{"compound": "GaAlO3", "space_group": "R32, rhombohedral", "method": "DFT (LDA)", "crystallographic density Dx [g/cm³]": 5.387, "⟨dNN⟩ [Å]": 1.883, "lattice parameter along the a axis [Å]": 4.854, "length of lattice vector c [Å]": 13.12, "avg. distance from Ga to its 6 NNs [Å]": 1.981}